Q: What does B2GP-PLYP-D3(BJ)//ωB97X-D3(BJ) give for gaseous IrF(CO)2 (name: dicarbonylfluoroiridium) (remark: not checked against measurements)?
A: The IE_v is 10.01 eV, the adiabatic ionization energy is 9.87 eV, the vertical EA is 1.41 eV, the electron affinity E(optimized neutral) − E(optimized anion) is 1.95 eV and the vertical detachment energy of the anion is 2.53 eV.

Q: What does transition-state theory on rev-vdW-DF2//r²SCAN+rVV10 give for the reaction Si2H6(g) → Si2H5* + H* (dissociative adsorption) at the two atoms of one dimer (bare Si and bare Si) on adsorbate-free Si(001)-(2×1) with one Sb atom immediately below the reaction site (2.36 nm² cell) (remark: r2SCAN+rVV10 missed its lab check on barriers; its electronic state is in doubt)?
A: The log10 k_ads→TS (k in s⁻¹) at 800 °C is 10.2 and the log10 k_ads→TS (k in s⁻¹) at 1000 °C is 10.5.

Q: What does detailed balance with unit sticking on RPBE//rev-vdW-DF2 give for CH3NC(CH3)NCH2 adsorbed on the Ru(0001) surface (remark: the same calculation in rev-vdW-DF2 missed its lab check on binding energies)?
A: The log10 of the desorption rate constant in s⁻¹ at 200 °C is 1.0, the log10 of the desorption rate constant in s⁻¹ at 300 °C is 4.1 and the log10 of the desorption rate constant in s⁻¹ at 400 °C is 6.3.

Q: What does PBEsol ΔSCF on HSE06 geometries give for a Zn atom (bonded to 4 O at 1.91 to 2.21 Å; 3.9 Å from the defect's centre; 1.8 Å into the amorphous InGaZnO4 from the interface) at an O vacancy with added 2 H (charge +4; 1.8 Å into the amorphous InGaZnO4 from the interface) in a stack of all-amorphous Al2O3-on-InGaZnO4 stack (remark: atoms' shifts narrowly missed their lab check; one small model of the interface; includes a wider rearrangement of the stack; atoms move off their sites; the passivant doesn't stay bonded at the defect; the defect has rebonded away from its first site)?
A: The Zn 2p BE shift (reference: mean peak position inside the amorphous InGaZnO4, defect absent) is 1.01 eV, the initial-state component of the Zn 2p binding-energy shift, referenced to the average peak position inside the pristine a-InGaZnO4 is 0.88 eV and the core-hole relaxation contribution to the Zn 2p chemical shift vs. the defect-free a-InGaZnO4 interior average is 0.13 eV.

Q: What does r²SCAN+rVV10//PBE0-D3(BJ) give for the gas-phase reaction NbF5 → NbF4 + F (remark: not checked against measurements)?
A: The enthalpy of reaction at 298 K is 541.0 kJ mol⁻¹.

Q: What does rev-vdW-DF2 give for I-substituted Al3Sc(111) (one Al replaced in the terminating Al/Sc plane) (I relaxes off the site) (remark: this method missed its lab check on pure metals)?
A: The energy to replace one aluminum atom with iodine, referred to gaseous HI less half a molecule of H2 and to solid aluminum is -0.99 eV and the solute segregation energy (zero at the corresponding site 4.9 Å deep, negative where this site is more stable) is -2.86 eV.

Q: What does B2GP-PLYP-D3(BJ)//ωB97X-D3(BJ) give for the gas-phase electron-impact dissociative ionization RhH(PF3)3 + e⁻ → H⁺ + Rh(PF3)3 + 2e⁻ (remark: not checked against measurements)?
A: The minimum energy thermochemically required for the reaction at 0 K is 16.73 eV.

Q: What does B3LYP-D4/C-PCM give for the first transition state in the aqueous cleavage of the Si-N bond of SiF3-N(SiH3)2 (a cluster model of silicon nitride) by H3PO4 with H3O⁺ (3 further explicit waters, etchant at 1 mol/L, its parts already together, associative path; at this point: Si-O forms)?
A: The Si–N distance to the leaving group is 1.691 Å, the modulus of the imaginary frequency ωi is 96 cm⁻¹, the forming Si–O bond distance is 2.285 Å and the entering group–reaction centre–leaving group angle is 84 °.

Q: What does HISS give for self-trapped holes (peroxide, charge state +2) in amorphous In-Zn-O (In:Zn = 1:2) (mean over sites at the top of the valence band, Fermi level at the conduction band minimum, against the perfect film) (remark: a learned potential made the glass; not checked against measurements, and a related check on crystals missed)?
A: The ΔEf (charge +2) is 3.73 eV.

Task: estimate the HSE06 on r²SCAN geometries result for an H atom (neighbours In at 1.86 Å (which has 4 O), Zn at 1.87 Å (3 O), Ga at 2.19 Å (3 O); nearest O at 2.68 and 2.73 Å) at an O vacancy holding one H (charge 0; as H on metal; the missing O was bonded to 2 In and 1 Ga; nearest metals Zn at 1.7 Å, Ga at 1.9 Å, In at 2.4 Å, In at 2.5 Å and In at 3.8 Å) in amorphous In-Ga-Zn oxide (In:Ga:Zn = 1:2:1) (remark: a learned potential made the glass; it may ionize in a larger cell; this form is never the stable one in HSE06).
Answer: local s spin magnetization inside the PAW sphere 0.009 electrons

Task: estimate the r²SCAN+rVV10 result for the reaction N-H* + Hf(NMe2)4 → N-Hf(NMe2)3* + HNMe2 (Hf(NMe2)4 = tetrakis(dimethylamido)hafnium) at a full inhibitor layer of butyltrihydroxysilane (bound by Si(nBu)(OH)3 + NH2* → SiC4H11O3* + NH3; 3.4 per nm²), less one molecule per cell, on amorphous Si3N4 with 4.3 NH2 and 4.3 NH per nm² (1.16 nm² cell) (remark: an unconfirmed saddle; one patch of a glass that a learned potential made; the reference layer relaxed to a lower form; the slab has a lower form).
Answer: Bader charge on the reacting H atom in the transition state 0.44 e and Bader charge on the reacting Hf atom in the transition state 2.47 e

Q: What does RPBE//rev-vdW-DF2 give for the reaction CH4* → CH3* + H* on Rh(111) precovered with 6.0 CH3 per nm² (1.01 nm² cell) (remark: not checked against measurements; the search may have missed a lower arrangement of the layer)?
A: The reaction energy for separately adsorbed reactants and products is 0.61 eV.

Q: What does r²SCAN+rVV10//rev-vdW-DF2 give for MoH(CO)2 adsorbed on the Mo(110) surface (remark: the same calculation in rev-vdW-DF2 missed its lab check)?
A: The formation energy w.r.t. Mo(s) + CH4(g) + H2O(g) + H2(g) is 1.43 eV.

Task: estimate the rev-vdW-DF2 result for Bi-for-S substitution in a freestanding 1T-phase HfS2 monolayer (remark: not checked against measurements).
Answer: neutral formation energy referenced to solid Bi and α-S 3.47 eV

Q: What does PBEsol ΔSCF on r²SCAN geometries give for a N substitutional on O (NO) in α-quartz O2Si (P3_221) (charge -1, atom: Si with 1 N at 1.62 Å and 3 O at 1.65 to 1.66 Å, 1.6 Å from the defect) (remark: such values missed their lab check; the frozen core may make Si's shifts 10 to 20% too large)?
A: The ΔEB(Si 2p) relative to the perfect crystal is -2.37 eV.

Task: estimate the transition-state theory on ωB97M(2)//PBE0-D3(BJ) result for the gas-phase reaction Hf(iBu)(OMe)3 → HfH(OMe)3 + Me2C=CH2 (remark: not checked against measurements).
Answer: lg(k∞/s⁻¹) at T = 200 °C -2.0, lg(k∞/s⁻¹) at T = 300 °C 0.7 and lg(k∞/s⁻¹) at T = 400 °C 2.6

Task: estimate the transition-state theory on r²SCAN-D4//PBE0-D3(BJ) result for the gas-phase reaction HfCp2Cl2 + HF → HfCp2FCl + HCl (remark: not checked against measurements; the barrier from the reactants' complex may be much higher).
Answer: log10 k_eff (s⁻¹) per molecule at 100 Pa co-reactant pressure and 200 °C 0.9, log10 k_eff (s⁻¹) per molecule at 100 Pa co-reactant pressure and 300 °C 1.1 and log10 k_eff (s⁻¹) per molecule at 100 Pa co-reactant pressure and 400 °C 1.2

Task: estimate the r2SCAN meta-GGA result for S at the coincidence interface of Cu(111) with Ta-terminated trigonal Ta2N(0001) (most stable site, one solute atom per 0.72 nm², matched at 13:9 surface cells, rotated by 13.9°, Ta2N strained by -1.2% and -1.2%) (remark: an idealized interface, with no sites tried inside the Ta2N).
Answer: nearest Cu neighbor distance of the S solute 2.27 Å, nearest Ta neighbor distance of the S solute 2.41 Å, Bader charge of the sulfur solute -1.04 e and V_Vor(S solute) 12.9 Å³

Q: What does r²SCAN+rVV10 give for wurtzite AlN containing 25 at.% boron relative to total cations (stress-free, one quasi-random Al36B12N48 cell)?
A: The volume per cation site is 18.37 Å³, the axial ratio is 1.615 and the internal parameter u averaged over the cell is 0.3849.

Q: What does transition-state theory on rev-vdW-DF2//r²SCAN+rVV10 give for the reaction SiCl3* + H* → SiCl2* + HCl(g) (elimination from an adsorbed fragment; the group's Cl leaves with the other site's H, and its Si atom bonds to that site) at the two atoms of one dimer (Ge-SiCl3 and Ge-H) on Si(001)-(2×1):H surface, apart from the reacting sites (2.36 nm² cell) (remark: not checked against measurements)?
A: The common logarithm of the reaction rate constant over the barrier (s⁻¹) at T = 400 °C is -4.7, the common logarithm of the reaction rate constant over the barrier (s⁻¹) at T = 600 °C is -0.3, the common logarithm of the reaction rate constant over the barrier (s⁻¹) at T = 800 °C is 2.4 and the common logarithm of the reaction rate constant over the barrier (s⁻¹) at T = 1000 °C is 4.3.

Q: What does LAK + Landauer transport give for Cu substituting for Al at the Σ9 (221)[1-10] symmetric tilt grain boundary in CsCl-type NiAl (1.35 solute atoms per nm²) (remark: the same calculation in r2SCAN missed its lab check on pure metals' clean boundaries; a lower structure may exist; may not be converged)?
A: The added area-specific resistance vs. the undoped boundary is -0.010 fΩ m², the specific resistance is 1.17 fΩ m², the mean electron reflectance is 55.2 % and the area-normalised Landauer conductance, G/A is 0.4737 ×10¹⁵ S/m².

Q: What does r²SCAN-D4//ωB97X-D3(BJ) give for the gas-phase dissociation SMe → CH3 + S (parent molecule: methanethiyl radical) (remark: not checked against measurements)?
A: The bond dissociation energy D_0 is 3.05 eV.

Task: estimate the LC-ωPBE-D3(BJ)/SMD//B3LYP-D4 result for the aqueous cleavage of the Si-Si bond of SiH3-SiH3 (a cluster model of silicon) by OH⁻ with N(CH3)4⁺ (3 further explicit waters, etchant at 1 mol/L, its parts already together, associative path) (remark: this method missed its lab check; the change with temperature is unreliable).
Answer: log10 of the pseudo-first-order Eyring rate constant per bond in s⁻¹ at 80 °C and 1 mol/L preassociated etchant 4.5

Q: What does PBEsol (partly with r²SCAN force constants) + T-matrix and Boltzmann transport give for a Nb substitutional on In (NbIn) in bixbyite In2O3 (Ia-3) (C2-symmetric In site, charge +2, no free-carrier scattering, 1e20 defects/cm³) (remark: the same calculation in r2SCAN missed its lab check on dopants that give free carriers; the defect's scattering is probably a little low)?
A: The relative decrease in lattice thermal conductivity κL at 300 K is 8.7 % and the additional thermal resistivity at 300 K is 7.5 m K/kW.

Task: estimate the r2SCAN meta-GGA result for Hg at a substitutional site (HgC) in cubic diamond (C) (net spin 3 μB at charge +1 and 2 μB at charge 0) (remark: the spin is unsure; this method missed its lab check).
Answer: (+/0) charge transition level above the VBM 1.32 eV and (+/0) charge transition level below the CBM 3.04 eV

Task: estimate the a collision-limit estimate on r²SCAN-D4//PBE0-D3(BJ) result for the gas-phase reaction Zr(OMe)3(OtBu) → Zr(OMe)2(OtBu) + OMe (remark: not checked against measurements).
Answer: log10 of the upper limit to the high-pressure-limit rate constant (s⁻¹) at 200 °C -29.2, log10 of the upper limit to the high-pressure-limit rate constant (s⁻¹) at 300 °C -20.6 and log10 of the upper limit to the high-pressure-limit rate constant (s⁻¹) at 400 °C -14.5

Q: What does transition-state theory on optB88-vdW//r²SCAN+rVV10 give for the reaction [C5HF6O2]* + Ru(tmm)(CO)3 → [C5HF6O2]Ru(tmm)(CO)2* + CO (Ru(tmm)(CO)3 = tricarbonyl(trimethylenemethane)ruthenium) at a full inhibitor layer of hexafluoroacetylacetone (enol) (bound by Hhfac → C5HO2F6* + ½ H2; 2.8 per nm²), less one molecule per cell, on clean TiN(100) (1.78 nm² cell, gas at 10 Pa) (remark: not checked against measurements; a structure isn't fully relaxed; from a constrained structure, not a true saddle; its electronic state is in doubt; the final products' energy is unknown; with estimated vibrations)?
A: The common logarithm of the net per-site reaction rate in s⁻¹ at 150 °C, competition from other reactions ignored is -31.6, the common logarithm of the net per-site reaction rate in s⁻¹ at 250 °C, competition from other reactions ignored is -26.0 and the common logarithm of the net per-site reaction rate in s⁻¹ at 350 °C, competition from other reactions ignored is -22.2.

Q: What does DFT-LDA give for polar orthorhombic ZrO2 with both Ge substitution (6.25% of cation sites) and uncompensated O-site vacancies (1.56% of O sites) (stress-free, one quasi-random Zr30Ge2O63 cell, single domain, axis 1 the long one and 3 along the polarization as counted from fluorite) (remark: not checked against measurements)?
A: The C44 is 76 GPa, the C55 is 77 GPa and the C66 is 110 GPa.

Q: What does r2SCAN meta-GGA give for a Ga atom (bonded to 5 O; to 4 O without the defect; 3.21 Å from the defect) at an O vacancy holding two H (charge +2; as one H on metal and a hydroxyl; the missing O was bonded to 1 In, 1 Ga and 1 Zn; nearest metals Zn at 1.9 Å, In at 2.1 Å, Ga at 2.7 Å, Zn at 3.4 Å and Zn at 3.4 Å) in amorphous InGaZnO4 of low density (5.53 g/cm³) (remark: not checked against measurements; a learned potential made the glass; without the cell's charged background, about 0.2 eV higher per unit of positive charge; with the core hole its sign may differ)?
A: The Ga 1s XPS binding energy shift (initial-state approximation) referenced to the mean of all Ga sites in the defect-free film is 0.46 eV and the initial-state chemical shift of the Ga 1s XPS binding energy from the same atom's defect-free value is 0.48 eV.

Task: estimate the CCSD(T)//PBE0-D3(BJ) result for the gas-phase reaction [AlH2Br]2 → 2 AlH2Br (remark: not checked against measurements).
Answer: dissociation enthalpy (T = 298 K) 123.3 kJ mol⁻¹

Q: What does r²SCAN+SOC + Boltzmann transport with a constant mean free path give for SrPdIn4 (Cmcm) (r2SCAN structure, axes a < c < b) (remark: not checked against measurements)?
A: The [ρ(B) − ρ(0)]/ρ(0) (orbital, B ⊥ J, mean of three axes, Bλ = 100 T nm) is 4.4 %, the [ρ(B) − ρ(0)]/ρ(0) (orbital, B ⊥ J, mean of three axes, Bλ = 1000 T nm) is 87 %, the relative resistivity change from orbital motion in a longitudinal magnetic field, averaged over three axes at Bℓ = 100 T nm is 1.4 % and the relative resistivity change from orbital motion in a longitudinal magnetic field, averaged over three axes at Bℓ = 1000 T nm is 20 %.

Q: What does ωB97X-D3(BJ) give for the gas-phase MoO2Br2···Si(NH2)4 prereaction complex leading to MoO(NHSi(NH2)3)(OH)Br2 (singlet; second reactant: a molecular model of an amino group; surface modeled: silicon nitride)?
A: The scissile H–N bond distance is 1.01 Å, the MBO(H–N) for the bond broken during the reaction is 0.92, the molybdenum–nitrogen distance for the bond that the reaction forms is 2.39 Å, the Mayer bond order of the Mo–N bond formed in the reaction is 0.34, the hydrogen–oxygen distance for the bond that the reaction forms is 3.14 Å and the Mayer bond order of the H–O bond formed in the reaction is 0.00.